Sc2S (P63mc), N atom occupying a S lattice site (NS), 1 in 8 by GAM (remark: doubtful: it includes the strain energy of another functional's geometry) => substitution energy E_sub 0.64 eV
delafossite YCuO2 (R-3m), In substituting for Cu, 1 in 13 by DD-r2SCANH => calculated largest E_g near the Fermi energy 2.747 eV, calculated E_LUMO − E_HOMO 2.747 eV [experimental value: undoped YCuO2 (phase not stated): optical gap = 3.5 eV]